{"formula": "gaseous Y(tBu)Cl2⁺", "case": "doublet, cation of: (tert-butyl)dichloroyttrium", "xc": "ωB97X-D3(BJ)", "r(Y-C) (center to ligand) [Å]": 2.497, "r(Y-Cl) (center to ligand) [Å]": 2.385, "θ_min(C–Y–Cl) [deg]": 108, "max. bond angle C-Y-Cl [deg]": 120, "Cl–Y–Cl angle [deg]": 124}
{"formula": "gaseous Y(nPr)Cl2", "xc": "PBE0-D3(BJ)", "coordination bond length Y-C, central atom to ligand [Å]": 2.287, "coordination bond length Y-Cl, central atom to ligand [Å]": 2.465, "IAO atomic charge at the Y center [e]": 1.25, "QTAIM atomic charge q(Y) at the central atom [e]": 2.07}
{"formula": "gaseous YMeCl2⁺", "case": "doublet, cation of: dichloro(methyl)yttrium", "xc": "ωB97X-D3(BJ)", "distance between Y and C [Å]": 2.649, "r(Y-Cl) (center to ligand) [Å]": 2.358, "angle between the Y–C and Y–Cl bonds [deg]": 100, "Cl–Y–Cl angle [deg]": 116}